First-principles data

With HISS, we obtain for a Si dangling bond (backed by three O) with added Cl near the interface of SiO2 on Si(001) (depth in a-SiO2 = 3.1 Å, relative to interface 1) (remark: one site in one model; shallow levels aren't counted; a lower structure may be missing) a stable charge across the gap of Si of 0.00 e.